Ge₃Sn₃N₈ (P-6), at 10 GPa | GGA-PBE (remark: doubtful) | harmonic mean of the directional hole effective masses 1.556 m_e
ZnTe (R3m) | DFT-LDA | harmonic mean of the directional hole effective masses 0.196 m_e; vs experiment: ZnTe (zincblende, F-43m): hole mass = 0.65 m_e
CdZnMo₂O₈ (P2), +1.6% biaxial strain in the (100) plane | GGA-PBEsol (remark: doubtful) | harmonic mean of the directional hole effective masses 1.855 m_e
Y2InGaO6 (P-6m2) | SCAN | harmonic mean of the directional hole effective masses 1.181 m_e
4H-SiC, -1% biaxial strain in the (11-20) plane | r²SCAN | harmonic mean of the directional hole effective masses 0.594 m_e; vs experiment: unstrained SiC (4H, P63mc): hole mass = 1 m_e (300 K)
Au₂In₂SeS₃ (C2) | r²SCAN (remark: doubtful) | harmonic mean of the directional hole effective masses 1.068 m_e
Hf2ZrTiO8 (Pm), +4.5% biaxial strain in the (010) plane, other dimensions held | GGA-PBE | harmonic mean of the directional hole effective masses 1.365 m_e
LaY₂LuO₆ (P3m1) | GGA-PBEsol | harmonic mean of the directional hole effective masses 1.148 m_e
GaAlN₂ (P3m1), +0.5% biaxial strain in the (0001) plane | GGA-PBE | harmonic mean of the directional hole effective masses 0.798 m_e
PbZnO₂ (P4/nmm), +3% biaxial strain in the (001) plane, other dimensions held | PBE+D3(BJ) | harmonic mean of the directional hole effective masses 0.775 m_e
CdZn₃O₄ (R3m) | optB88-vdW (remark: doubtful: the gap is so narrow that the bands may be inverted) | harmonic mean of the directional hole effective masses 0.265 m_e
PbGe₅C₆ (P3m1), on the lattice of PbSi5C6 | GGA-PBEsol | harmonic mean of the directional hole effective masses 0.549 m_e